Sc2AlN (space group No. 15)
functional: Boltzmann equation in r2SCAN
remark: without scattering by electrons; metallic, and in good metals electrons carry most of the heat; the lattice part leaves out scattering by electrons, so may be too high
highest-to-lowest directional ratio of lattice thermal conductivity κl at room temperature obtained by solving the BTE with r2SCAN force constants: 1.53
smallest eigenvalue of the κL tensor at room temperature (r2SCAN-BTE): 4.72 W/(m·K)
average κL at room temperature (BTE, r2SCAN): 6.26 W/(m·K)

In2BiAs (space group No. 122)
functional: Meep, on r2SCAN+rVV10
extinction ratio of the wire grid at 193 nm: 11.2 dB
transmittance of the wire-grid polariser at a wavelength of 193 nm: 28 %

SrMg5Sn2 (space group Immm), (130) surface
functional: DFT-r2SCAN
surface energy per unit area: 0.7 J m⁻²

BaPdGa6 (space group No. 123)
functional: r2SCAN with the coupling to phonons
linear specific heat coefficient γel (r2SCAN, incl. any SOC correction): 8.09 mJ/(mol K²)